When tetragonal Hf2Pd in I4/mcm, No. 140 is calculated with r²SCAN, the ρ is 13.14 g/cc, the mean NN distance is 2.779 angstrom, the a-axis length is 6.607 angstrom, the cell parameter along the c axis is 5.367 angstrom and the average of the 10 shortest interatomic distances from the Pd site is 2.798 angstrom.
We ran PBEsol on orthorhombic CaLaRhPt in Amm2, No. 38 and found that its ρ is 8.804 g/cc, its mean NN distance is 2.845 angstrom, its a-axis length is 4.183 angstrom, its b is 3.941 angstrom, its cell parameter along the c axis is 10.91 angstrom and its average of the 2 shortest interatomic distances from the Pt site is 2.743 angstrom.
When NbVSe5 in C2 is calculated with PBEsol, the ρ is 6.065 g/cc, the mean NN distance is 2.409 angstrom, the a-axis length is 15.05 angstrom, the b is 6.300 angstrom, the cell parameter along the c axis is 6.413 angstrom and the lattice parameter β (conventional cell) is 103.9 deg.
When tetragonal BaCaSbF in P4/nmm, No. 129 is calculated with HSE06, the ρ is 4.420 g/cc, the mean NN distance is 2.918 angstrom, the a-axis length is 4.943 angstrom, the cell parameter along the c axis is 9.784 angstrom and the average of the 4 shortest interatomic distances from the Sb site is 3.118 angstrom.